Calculated properties

| compound | system | theory | remark | mean absolute ⁷¹Ga quadrupolar coupling constant C_Q over 5 sites where that atom is Ga [MHz] | lowest gallium-71 quadrupolar coupling magnitude C_Q across 5 sites where the atom is gallium [MHz] | magnitude of the strongest ⁷¹Ga NMR quadrupolar coupling C_Q among 5 such Ga sites [MHz] | standard deviation (1σ) of the magnitude of the ⁷¹Ga quadrupolar coupling constant C_Q over 5 sites where that atom is Ga [MHz] |
|---|---|---|---|---|---|---|---|
| amorphous InGaZnO4 of low density (4.75 g/cm³) | metal with a share of the trapped electrons at interstitial H (charge -1; with two electrons trapped on metals) | LAK on r2SCAN geometries | such values missed their lab check; a learned potential made the glass; some sites may ionize in a larger cell; most sites include a lasting rearrangement of the glass; most sites are probably less stable than at charge +1 | 21.5 | 18.2 | 25.0 | 3.0 |